Computed values

Within r2SCAN+rVV10, the dinickel silicide (001) (Pnma)/zirconium dichloride (0001) (R3m) interface is found to have a shortest interatomic distance across the interface of 2.81 Å and a dipole potential step across the interface of 0.596 eV.

the YGa₂(0001) (P6/mmm)/titanium dioxide (101) (I4₁/amd) interface was studied in r2SCAN+rVV10, where its shortest interatomic distance across the interface equals 2.17 Å and its dipole potential step across the interface equals -1.53 eV.

the Bi₃Se₄(0001) (R3̄m)/lead fluoride (111) (Fm3̄m) interface was studied in r2SCAN+rVV10, where its shortest interatomic distance across the interface equals 3.37 Å and its dipole potential step across the interface equals 0.0219 eV.

Within r2SCAN+rVV10, I4/mmm In(110) on Fmmm Cs2P3(111) is found to have a shortest interatomic distance across the interface of 2.81 Å and a dipole potential step across the interface of 1.83 eV.

the indium(001) (I4/mmm)/magnesium sulfide (100) (Fm3̄m) interface was studied in r2SCAN+rVV10, where its shortest interatomic distance across the interface equals 3.37 Å and its dipole potential step across the interface equals 0.268 eV.

Within r2SCAN+rVV10, Fm-3m Ag(100) on R-3c GaF3(11-20), fit 3 is found to have a shortest interatomic distance across the interface of 2.43 Å and a dipole potential step across the interface of -1.53 eV.

Within r2SCAN+rVV10, Fm-3m Al(111) on R-3 MgTiO3(0001) is found to have a shortest interatomic distance across the interface of 1.85 Å and a dipole potential step across the interface of 1.63 eV.

the platinum(100) (Fm3̄m)/barium stannate (100) (Pm3̄m) interface was studied in r2SCAN+rVV10, where its shortest interatomic distance across the interface equals 2.10 Å and its dipole potential step across the interface equals 0.930 eV.

Within r2SCAN+rVV10, the boron nitride (0001) (P6₃/mmc)/PdP₂O₆(010) (Pmna) interface, fit 2 is found to have a shortest interatomic distance across the interface of 2.73 Å.

P63/mmc Os(10-11) on P63mc GaN(10-10) was studied in r2SCAN+rVV10, where its shortest interatomic distance across the interface equals 2.04 Å and its dipole potential step across the interface equals 0.905 eV.

Within r2SCAN+rVV10, the platinum(111) (Fm3̄m)/cadmium sulfide (0001)A (P6₃mc) interface is found to have a shortest interatomic distance across the interface of 2.23 Å and a dipole potential step across the interface of 0.139 eV.

the dinickel germanide (100) (Pnma)/strontium oxide (100) (Fm3̄m) interface was studied in r2SCAN+rVV10, where its shortest interatomic distance across the interface equals 2.01 Å and its dipole potential step across the interface equals 3.19 eV.

the antimony(0001) (R3̄m)/zinc sulfide (110) (F4̄3m) interface was studied in r2SCAN+rVV10, where its shortest interatomic distance across the interface equals 2.90 Å and its dipole potential step across the interface equals -0.550 eV.

Within r2SCAN+rVV10, the ruthenium(0001) (P6₃/mmc)/gallium nitride (110) (F4̄3m) interface is found to have a shortest interatomic distance across the interface of 2.18 Å and a dipole potential step across the interface of 0.588 eV.

Fm-3m Al(111) on Fm-3m HfO2(111) was studied in r2SCAN+rVV10, where its shortest interatomic distance across the interface equals 1.90 Å and its dipole potential step across the interface equals 0.313 eV.

Within r2SCAN+rVV10, the CsHgF₃(100) (Pm3̄m)/indium oxide (100) (Ia3̄) interface is found to have a shortest interatomic distance across the interface of 2.02 Å.

the yttrium dodecaboride (100) (Fm3̄m)/carbon(110) (Fd3̄m) interface, fit 2 was studied in r2SCAN+rVV10, where its shortest interatomic distance across the interface equals 1.61 Å and its dipole potential step across the interface equals -0.783 eV.

the indium(101) (I4/mmm)/copper(I) iodide (111)B (F4̄3m) interface, fit 3 was studied in r2SCAN+rVV10, where its shortest interatomic distance across the interface equals 2.56 Å and its dipole potential step across the interface equals -0.829 eV.

Within r2SCAN+rVV10, the V₃B₂(201) (P4/mbm)/tin dioxide (100) (P4₂/mnm) interface is found to have a shortest interatomic distance across the interface of 1.41 Å and a dipole potential step across the interface of -1.35 eV.

the Hf₃AlN(021) (Cmcm)/calcium oxide (100) (Fm3̄m) interface, fit 2 was studied in r2SCAN+rVV10, where its shortest interatomic distance across the interface equals 2.04 Å and its dipole potential step across the interface equals 2.72 eV.

Within r2SCAN+rVV10, P63/mmc Nd(0001) on Fm-3m CaF2(111) is found to have a shortest interatomic distance across the interface of 2.50 Å and a dipole potential step across the interface of 1.37 eV.

the tantalum arsenide (101) (I4₁md)/gallium nitride (101̄0) (P6₃mc) interface, fit 2 was studied in r2SCAN+rVV10, where its shortest interatomic distance across the interface equals 1.99 Å and its dipole potential step across the interface equals 0.253 eV.

Within r2SCAN+rVV10, the sodium bromide (100) (Fm3̄m)/zinc gallate (100) (Fd3̄m) interface is found to have a shortest interatomic distance across the interface of 2.18 Å.

the dititanium carbide (100) (Fd3̄m)/potassium chloride (100) (Fm3̄m) interface was studied in r2SCAN+rVV10, where its shortest interatomic distance across the interface equals 2.70 Å and its dipole potential step across the interface equals 2.00 eV.

Within r2SCAN+rVV10, the TiIr₃(100) (Pm3̄m)/barium zirconate (100) (Pm3̄m) interface is found to have a shortest interatomic distance across the interface of 2.07 Å and a dipole potential step across the interface of 2.52 eV.

Within r2SCAN+rVV10, the rhodium silicide (111) (P2₁3)/zinc oxide (0001)B (P6₃mc) interface, fit 2 is found to have a shortest interatomic distance across the interface of 1.70 Å and a dipole potential step across the interface of -0.221 eV.

I4/mcm W5Si3(100) on Pmc21 AlGaN2(010) [wurtzite (10-10)] was studied in r2SCAN+rVV10, where its shortest interatomic distance across the interface equals 1.91 Å and its dipole potential step across the interface equals 0.113 eV.

the TmTl(100) (Pm3̄m)/lithium iodide (100) (Fm3̄m) interface was studied in r2SCAN+rVV10, where its shortest interatomic distance across the interface equals 3.07 Å and its dipole potential step across the interface equals 1.38 eV.

Within r2SCAN+rVV10, the Pt₂Ge₃(100) (Pnma)/niobium dioxide (100) (I4₁/a) interface is found to have a shortest interatomic distance across the interface of 1.81 Å and a dipole potential step across the interface of 1.09 eV.

Within r2SCAN+rVV10, the chromium(100) (Im3̄m)/carbon(111) (Fd3̄m) interface, fit 2 is found to have a shortest interatomic distance across the interface of 2.09 Å.

Within r2SCAN+rVV10, the Ti₅Te₄(100) (I4/m)/Ba₃As₂O₈(0001) (R3̄m) interface is found to have a shortest interatomic distance across the interface of 3.19 Å and a dipole potential step across the interface of 0.609 eV.

Within r2SCAN+rVV10, the palladium ditelluride (0001) (P3̄m1)/tungsten diselenide (0001) (P6₃/mmc) interface is found to have a shortest interatomic distance across the interface of 3.58 Å and a dipole potential step across the interface of 0.130 eV.